Calculated properties

Task: estimate the r2SCAN+U result for CuVF₆ (space group P1̄).
Answer: mass per unit volume 3.89 g/cc and E_hull (compound itself excluded from the hull) -23 meV atom⁻¹

In the lab, CrO2 (tetragonal, P42/mnm) shows a density of 4.89 g/cm³ (298 K).
Task: estimate the r2SCAN+U result for CrO2 (space group Pnma).
Answer: mass per unit volume 4.47 g/cc, E_hull (compound itself excluded from the hull) 76 meV atom⁻¹ and N(EF) 0.14 per eV per atom